First-principles data

LDA run on Sc₂Rh₄ZnGe [No. 166] (remark: doubtful: it includes the strain energy of another functional's geometry) finished: energy of formation = -0.89 eV per atom
r2SCAN run on BaAl₂TiO₆ [No. 155] finished: energy of formation = -2.94 eV per atom
HSE06 run on Mg3Pb4S7 [R-3m] finished: energy of formation = -0.91 eV per atom
r2SCAN run on HfPdMn [No. 107] (remark: not the ground state) finished: energy of formation = -0.45 eV per atom
HSE06 run on Co₃AgCu₂Au₂ [No. 160] (remark: doubtful: it includes the strain energy of another functional's geometry) finished: energy of formation = 0.03 eV per atom
r2SCAN+rVV10 run on InGeTe₃ [No. 162] finished: energy of formation = -0.26 eV per atom
N12 run on USbS [No. 139] finished: energy of formation = -0.97 eV per atom
r2SCAN run on MnCoIn [No. 107] finished: energy of formation = -0.10 eV per atom
LDA run on Li3PdGa2Al3 [P-62m] (remark: doubtful: it includes the strain energy of another functional's geometry) finished: energy of formation = -0.44 eV per atom
LDA run on YCu4Ga [Cmmm] (remark: doubtful: it includes the strain energy of another functional's geometry) finished: energy of formation = -0.32 eV per atom
RPA@r2SCAN run on AuZn₂Ga [No. 123] finished: energy of formation = -0.11 eV per atom
r2SCAN-L run on Ga₄InAs₂Sb₃ [No. 44] (remark: doubtful: it includes the strain energy of another functional's geometry) finished: energy of formation = -0.27 eV per atom